First-principles data

Within DFT-LDA, Pca2₁ ZrO₂ with 6.25% Y on cation sites, compensated by vacancies on 1.56% of O sites ((111) film with εxx = εyy = 0% in the film plane, one quasirandom Zr₃₀Y₂O₆₃ supercell, monodomain, index 1 for the long axis, index 3 for the polarization direction relative to fluorite) (remark: not checked against measurements) is found to have an elastic constant C44 of 80 GPa, an elastic constant C55 of 80 GPa and an elastic constant C66 of 114 GPa.